Calculated properties

[harmonic transition-state theory on optB88-vdW//rev-vdW-DF2] step with initial state cyclo[C(CH(CH3)2)CH2CH2CH(CH3)CH2CH2]* and final state cyclo[C(CH(CH3)2)CH2CH2CH(CH3)CH2CH]* + H* on Ru (10-11) (remark: the same calculation in rev-vdW-DF2 missed its lab check on barriers): log10 of the forward rate constant in s⁻¹ (200 °C) = 13.0, log10 of the forward rate constant in s⁻¹ (300 °C) = 13.1, log10 of the forward rate constant in s⁻¹ (400 °C) = 13.1, log10 of the backward rate constant in s⁻¹ (300 °C, per site at unit coverages) = 6.0